Calculated properties

* nitrogen trifluoride [R3c]: BSE on r2SCAN F K-edge linear dichroism 2.97 Mb, BSE depth of the lowest-energy F K-edge XAS peak below the CBM 8.7 eV